Computed values

At the AM05 level, Al$_3$OS$_2$Y$_9$ (P$\bar{3}$m1, trigonal) shows a density of states within about 0.4 eV of the Fermi level of 0.613 states/eV per atom.

At the PBEsol level, MgRh$_5$Ti$_4$ (P4/mmm, tetragonal) shows a volume of 14.5 Å³/atom.

According to r²SCAN+SOC, the (001) face of NiRh$_8$ (I4/mmm, tetragonal) (5.6 Å thick film) (remark: doubtful: it includes the strain energy of another functional's geometry) has a surface energy of 2.53 J/m2.

At the HSE06 level, the (110) surface of MnFe3Ni (I4mm) (5.9 Å film) shows a magnetic moment of 2.65 μB/atom.